CsCaInS3 (space group Cmcm); Meep, on r2SCAN with the gap of HSE06; ER of the wire-grid polarizer (WGP) at 193 nm 36.3 dB; wire grid polarizer transmission (193 nm) 25 %
C15 YFe2; DFT-r2SCAN; E_form 0.05 eV/atom